With BEEF-vdW, we obtain for GeSnC (Imma) (remark: doubtful: it includes the strain energy of another functional's geometry) an energy difference ΔE with respect to the I41md ordered configuration of -196.1 meV atom⁻¹.
Calculations on TiIrO$_4$ (Pmmm) with BEEF-vdW (remark: doubtful: it includes the strain energy of another functional's geometry) yield an energy difference ΔE with respect to the I41md ordered configuration of -18.09 meV atom⁻¹.